compound & system & method & remark & result \\
\hline
sinoite (disilicon dinitride oxide) & C_N-C_N complex, charge +1, spin 1/2, about C1 symmetry, nucleus: O with 2 Si at 1.61 to 1.63 Å, 2.82 Å from the atom with the most spin & hybrid DFT (HSE06) & this charge is never the stable one & smallest-magnitude principal value of the ¹⁷O hyperfine tensor 2.33 MHz; oxygen-17 hyperfine interaction tensor eigenvalue with the middle absolute value 2.61 MHz; oxygen-17 hyperfine interaction tensor eigenvalue farthest from zero -10.1 MHz; core contribution to the ¹⁷O Fermi contact term 3.20 MHz \\
the reaction Mo(CH2CHCH2)* + H* → Mo* + CH3CHCH2* on Mo(111) & - & rev-vdW-DF2 & this method missed its lab check; the saddle is only one stage's, and another may be higher; DFT didn't follow the whole path; the saddle is mainly another motion than the bond's breaking & E_act vs. separately adsorbed reactants 1.24 eV \\
a-InGaZnO₄ model prepared by cooling at 270 K/ps & O atom (neighbours Zn at 1.93 Å (which has 3 O), Zn at 2.02 Å (4 O), In at 2.10 Å (5 O), In at 2.25 Å (6 O); 2.25 Å from the defect) at an O vacancy (charge +2; the missing O was bonded to 1 In and 3 Zn; nearest metals Zn at 1.9 Å, Zn at 2.1 Å, In at 2.6 Å, Zn at 2.9 Å and Ga at 3.3 Å) & r²SCAN ΔSCF & not checked against measurements; a learned potential made the glass; includes a lasting rearrangement of the glass; without the cell's charged background, about 0.2 eV higher per unit of positive charge & O 1s core-level binding energy shift relative to the O average in the defect-free film 0.37 eV \\
amorphous HfO2 with 6.7 OH per nm² & reaction O-[C3H9Si]* + Hf(OtBu)4 → O-Hf(OtBu)3* + [C3H9Si]OtBu (Hf(OtBu)4 = tetrakis(tert-butoxo)hafnium) at a full inhibitor layer of (dimethylamino)trimethylsilane (bound by SiMe3(NMe2) + H* → SiC3H9* + C2H7N; 2.5 per nm²), less one molecule per cell,, 1.19 nm² cell & r²SCAN+rVV10 & not checked against measurements; one patch of a glass that a learned potential made; the separated products may be too high & overall reaction energy, separated reactants to separated products -0.41 eV \\
Mo adatom on Ag(111) & - & RPBE & the same calculation in r2SCAN+rVV10 missed its lab check on metal adatoms & energy of adsorption from the free atom (negative for stable adsorption) -1.437 eV \\
amorphous In-Zn oxide (In:Zn = 1:5) & O atom (of those within 4 Å) whose 1s level changes most at an O vacancy (charge 0) & DFT (r2SCAN) & such values missed their lab check; a learned potential made the glass; some sites may ionize in a larger cell & mean magnitude of the ¹⁷O quadrupolar coupling constant C_Q over 8 sites 2.75 MHz; lowest absolute value of C_Q(¹⁷O) across 8 sites 1.32 MHz; greatest magnitude of C_Q = e²qQ/h for ¹⁷O among 8 sites 4.25 MHz; 1σ variation over 8 sites in the unsigned ¹⁷O NMR quadrupolar coupling C_Q 1.06 MHz; average magnitude of C_Q = e²qQ/h for ¹⁷O over the 3 sites with a bonding environment of 1 In and 3 Zn 3.29 MHz; size of the quadrupole coupling C_Q of ¹⁷O (mean over the 3 sites where it's bonded to 4 Zn) 2.22 MHz \\
single gas-phase pair of neutral La and Pt atoms & lowest-energy state found, zero impact parameter, as a function of c.m. collision energy & scalar-relativistic LDA & not checked against measurements & minimum interatomic separation R_min in a collision at 300 eV 1.015 Å; minimum interatomic separation R_min in a collision at 1000 eV 0.771 Å; minimum interatomic separation R_min in a collision at 3000 eV 0.571 Å \\
V_O defect in the interface region of Al₂O₃ on GaN(0001) & N-face (0001̄) GaN/a-Al₂O₃ interface 2, site 2.9 Å into the Al₂O₃, bonded to 3 Al & DFT (r2SCAN) & one site in one model; a metastable level in HSE06; includes a wider rearrangement of the stack; a lower structure may be missing; the same calculation in HSE06 missed its lab check & Et − Ev (+2/+1), GaN 1.30 eV \\